Simulation summary

Q: What does r2SCAN give for CuGe2P3 in Cc, no. 9?
A: The mass density is 4.37 g cm⁻³, the formation energy with respect to competing phases is -37 meV atom⁻¹ and the cohesive energy (E_coh) is 3.78 eV atom⁻¹.
Experiment gives CuGe2P3 (phase not stated) a density of 4.318 g/cm³.

Q: What does r²SCAN+U give for chromium vanadate in Imma, no. 74?
A: The mass density is 4.57 g cm⁻³ and the formation energy with respect to competing phases is 41 meV atom⁻¹.

Q: What does r2SCAN give for Ta4HgC2PS2 in P-6m2, no. 187?
A: The mass density is 10.25 g cm⁻³, the formation energy with respect to competing phases is 12 meV atom⁻¹, the cohesive energy (E_coh) is 6.55 eV atom⁻¹ and the Fermi-level density of states is 0.29 per eV per atom.

Q: What does PBEsol give for K2MgSnSe2S2 in P-421m, no. 113?
A: The mass density is 3.57 g cm⁻³ and the formation energy with respect to competing phases is 27 meV atom⁻¹.

Task: estimate the r2SCAN result for Lu2Al47B98 in P6/m.
Answer: mass density 3.53 g cm⁻³, formation energy with respect to competing phases 35 meV atom⁻¹, cohesive energy (E_coh) 5.40 eV atom⁻¹ and Fermi-level density of states 0.13 per eV per atom

Task: estimate the r2SCAN result for TiWCrCo3SnGe2 in Pmn21, no. 31.
Answer: mass density 8.82 g cm⁻³, cohesive energy (E_coh) 4.74 eV atom⁻¹ and Fermi-level density of states 0.349 per eV per atom

Q: What does r2SCAN give for Na2CdSiSe4 in Pc, no. 7?
A: The mass density is 3.68 g cm⁻³, the formation energy with respect to competing phases is 28 meV atom⁻¹ and the cohesive energy (E_coh) is 3.18 eV atom⁻¹.

Task: estimate the r2SCAN result for Rh2Au3Zn3 in Pmma, no. 51.
Answer: mass density 13.67 g cm⁻³, formation energy with respect to competing phases 47 meV atom⁻¹, cohesive energy (E_coh) 3.45 eV atom⁻¹ and Fermi-level density of states 0.32 per eV per atom